Simulation summary

We ran PET-OMat corrected by r2SCAN, by classical dynamics on CaCeBi2O6 (space group P-1) (element: O, temperature: 1200, vacancies: 2) (remark: the mean slope of a curved Arrhenius plot) and found that its Arrhenius activation energy of oxygen diffusivity with 2% of oxygen sites unoccupied from MD simulations using a DFT-corrected machine-learning potential is 1.89 eV.
We ran PET-MAD corrected by r2SCAN, by classical dynamics on Ba3ZrO5 (space group P4/mmm) (element: O, temperature: 1200, vacancies: 2) and found that its Arrhenius activation energy of oxygen diffusivity with 2% of oxygen sites unoccupied from MD simulations using a DFT-corrected machine-learning potential is 0.82 eV.
We ran PET-MAD corrected by r2SCAN, by classical dynamics on orthorhombic calcium metastannate and found that its Arrhenius activation energy of oxygen diffusivity with 2% of oxygen sites unoccupied from MD simulations using a DFT-corrected machine-learning potential is 0.73 eV, its log10 O self-diffusivity (or upper limit) in MD simulations with a DFT-corrected force field at T = 1200 K and 2% O-site vacancy concentration is -7.00 cm²/s and its log O-ion conductivity (or upper bound) at 1200 K with 2% O vacancies is -1.43 log₁₀ of S/cm.